First-principles data

Compound	Symmetry	System	Theory	Remark	net spin moment [μB per atom]	observed
MnSe2	Pa-3	(001) surface, 5.8 Å film	LDA	not the ground state	1.00	-
Fe-Co-Ni compound Fe₂CoNi	P4/mmm, No. 123	-	LDA	-	1.93	-
FeNiB2	Amm2	(010) surface, 8.4 Å film	PBE	-	0.24	-
Co-Fe compound CoFe	P2₁/m, No. 11	(010)-oriented surface, 5.9 Å thick layer	PBEsol	-	2.26	-
Ni-Cu compound Ni₂Cu₃	-	(001) film, parent-cubic {110} orientation, thickness of about 12 Å, with replacement of the outermost copper by rhodium	PBEsol	-	0.21	-
L12 FeNi₃	Pm-3m, No. 221	(111)-oriented surface, 6.0 Å thick layer	PBE	-	1.25	-
Mn-Co-Pd-Ni compound MnCoPdNi	Pmm2, No. 25	(110)-oriented surface, 8.6 Å thick layer	PBE	-	1.64	-
cadmium manganese sulfide (CdMnS₂)	Pmn2₁, No. 31	(100)-oriented surface, 6.1 Å thick layer	PBEsol	-	1.25	-
Fe₂Ni₂Tl₂Te₃S	C2, No. 5	-	PBEsol	not the ground state	0.46	-
Ge₄ZrNbTi₂O₁₆	I222, No. 23	-	r2SCAN	-	0.04	-
Fe₂GeSi	P2₁, No. 4	-	PBE	-	0.50	FeSi0.5Ge0.5 (alloy, cubic FeSi type, P213): saturation moment per atom = 0.1 μB (polycrystal, 5 K, spontaneous moment, SQUID magnetometry)
inverse Heusler Mn₂RuSi	F-43m, No. 216	(110)-oriented surface, 6.1 Å thick layer	PBEsol	doubtful	0.97	-